At the r2SCAN level, the (100) surface of W2FeB2 [P4/mbm] (ending in half a plane of Fe over B) shows a moment within spheres of topmost atoms (Fe) of 2.97 μB.
According to r²SCAN+U, a (010) slab of V2GaO6 [Cm, no. 8] (terminated by V2GaO6 over V2GaO6) has a moment within spheres of topmost atoms (V) of 0.69 μB.
According to r²SCAN+rVV10, a (100) slab of C5H10CuO6 [P2_1, no. 4] (terminated by H (out of CuH2) over O (out of CO), H (out of HO), O (out of HO), HO, C (out of CO), O, H, CuH (out of CuH2) and H) has a moment within spheres of topmost atoms (Cu) of 0.67 μB.
At the r2SCAN level, a (001) slab of CoYGe [Pnma, no. 62] (terminated by Y over Ge) shows a moment within spheres of topmost atoms (Co) of 1.68 μB.
At the r2SCAN level, a (10-10) slab of CrTiC [P-62m, no. 189] (terminated by Ti over C) shows a moment within spheres of topmost atoms (Cr) of 2.55 μB.
According to r2SCAN, a (110) slab of CrV5Si2 [P-4m2, no. 115] (terminated by a half layer of Si over 2 V) has a moment within spheres of topmost atoms (Cr) of 1.84 μB.
At the r²SCAN+rVV10 level, the (0001) surface of EuIn2P2 [P63/mmc] (ending in In over P) shows a moment within spheres of topmost atoms (Eu) of 6.77 μB.
At the r²SCAN+U level, a (10-11) slab of PbSb2O6-type manganese antimonate (terminated by O over O and Sb) shows a moment within spheres of topmost atoms (Mn) of 4.17 μB.
At the r2SCAN level, a (10-1) slab of Cu2Li2TeO6 [C2/m, no. 12] (terminated by O over 2 O) shows a moment within spheres of topmost atoms (Cu) of 0.61 μB.
At the r²SCAN+U+rVV10 level, a (11-20) slab of cesium manganese iodide (CsMnI3) [P6_3/mmc, no. 194] (terminated by a half layer of I over CsMnI) shows a moment within spheres of topmost atoms (Mn) of 4.58 μB.
At the r2SCAN level, the (001) surface of CoPt2 [I4/mmm] (ending in Pt over Co) shows a moment within spheres of topmost atoms (Pt) of 0.33 μB and a moment within spheres of topmost atoms (Co) of 2.26 μB.
According to r2SCAN, the (101) surface of LaCo2Ge2 [I4/mmm] (ending in Ge over Co) has a moment within spheres of topmost atoms (Co) of 1.27 μB.
At the r2SCAN level, a (010) slab of CoFe5 [Cmmm, no. 65] (terminated by 2 Fe over FeCo) shows a moment within spheres of topmost atoms (Fe) of 2.94 μB and a moment within spheres of topmost atoms (Co) of 1.92 μB.
At the r²SCAN+U level, a (001) slab of CoY2F8 [C2/m, no. 12] (terminated by a half layer of Co over F) shows a moment within spheres of topmost atoms (Co) of 2.52 μB.
At the r²SCAN+U level, a (001) slab of V2LuO6 [P-1, no. 2] (terminated by O over O and V) shows a moment within spheres of topmost atoms (V) of 0.03 μB.
According to r2SCAN, the (0001) surface of In6IrO12 [R-3] (ending in 3 O over 3 O and 3 In) has a moment within spheres of topmost atoms (Ir) of 1.02 μB.
According to r2SCAN, the (210) surface of VFeP [Pnma] (ending in P over V) has a moment within spheres of topmost atoms (V) of 0.95 μB.
At the r2SCAN level, a (10-10) slab of Pt3Ni [P6_3/mmc, no. 194] (terminated by 2 Pt over NiPt) shows a moment within spheres of topmost atoms (Ni) of 1.15 μB.
At the r²SCAN+rVV10 level, a (001) slab of Gd3CI3 [P2_1/m, no. 11] (terminated by 2 I over Gd) shows a moment within spheres of topmost atoms (Gd) of 7.02 μB.
According to r2SCAN, a (100) slab of plutonium oxyfluoride (PuOF) [P4/nmm, no. 129] (terminated by PuOF over PuOF) has a moment within spheres of topmost atoms (Pu) of 4.24 μB.
According to r²SCAN+U, a (21-34) slab of VCaO2 [R-3m, no. 166] (terminated by VCaO2 over VCaO2) has a moment within spheres of topmost atoms (V) of 1.97 μB.
At the r2SCAN level, a (101) slab of infinite-layer CuSrO2 (terminated by a half layer of O over SrCuO) shows a moment within spheres of topmost atoms (Cu) of 0.39 μB.
According to r2SCAN, a (110) slab of spinel Sc2MnSe4 (terminated by a half layer of Sc over Se) has a moment within spheres of topmost atoms (Mn) of 4.31 μB.
At the r²SCAN+U level, a (001) slab of WMnSr2O6 [P2_1/c, no. 14] (terminated by a half layer of Sr over O) shows a moment within spheres of topmost atoms (Mn) of 4.00 μB.